When Al3 Bi1 O6 Sb2 in C2/m is calculated with GGA-PBEsol, the density of states N(E) averaged over approximately E_F ± 0.4 eV is 0.146 states/eV per atom, the highest zone-center phonon frequency of the computed cell is 601.6 cm-1 and the AlBiO2–AlSbO2 mixing energy (C2/m endmembers as reference) is -0.275 meV/atom.
When Zr4PdPtSi4 in C2/m is calculated with HSE12, the density of states N(E) averaged over approximately E_F ± 0.4 eV is 0.390 states/eV per atom and the Zr2PtSi2–Zr2PdSi2 mixing energy (Immm endmembers as reference) is -1.748 meV/atom.
When Cd1 Mn6 V3 Zn2 in Cmmm is calculated with AM05 (remark: doubtful), the density of states N(E) averaged over approximately E_F ± 0.4 eV is 0.719 states/eV per atom, the degree of spin polarisation around E_F is -16.85 % and the maximum local spin moment is 2.601 μB.
When Pb5SnS5Te in P3m1 (-3% biaxial strain in the (11-20) plane) is calculated with rVV10, the density of states N(E) averaged over approximately E_F ± 0.4 eV is 0.083 states/eV per atom.
We ran optB88-vdW on Ta9Sn2Pb in C2/m and found that its density of states N(E) averaged over approximately E_F ± 0.4 eV is 0.699 states/eV per atom.
When Ag10 Ge1 Si1 in Imm2 is calculated with WC, the density of states N(E) averaged over approximately E_F ± 0.4 eV is 0.325 states/eV per atom.
We ran LDA on Ca2 Ge3 Ru4 Si1 Sr2 in I4mm (+2.4% biaxial strain in the (001) plane, other dimensions held) and found that its density of states N(E) averaged over approximately E_F ± 0.4 eV is 0.419 states/eV per atom.
We ran r²SCAN on Ta2TiAl9 in Fmmm and found that its density of states N(E) averaged over approximately E_F ± 0.4 eV is 0.251 states/eV per atom.
When Au6 Ca2 Li1 Mg3 in Cmmm is calculated with SCAN, the density of states N(E) averaged over approximately E_F ± 0.4 eV is 0.326 states/eV per atom.
When Cu3 Mg3 S4 Te2 in P3m1 (at 2 GPa) is calculated with LDA, the density of states N(E) averaged over approximately E_F ± 0.4 eV is 0.555 states/eV per atom.
We ran SCAN on Ga1 Sc1 Ta1 in P4/nmm and found that its density of states N(E) averaged over approximately E_F ± 0.4 eV is 0.634 states/eV per atom.
We ran WC on Ru4AlSn3 in Im-3m and found that its density of states N(E) averaged over approximately E_F ± 0.4 eV is 0.293 states/eV per atom.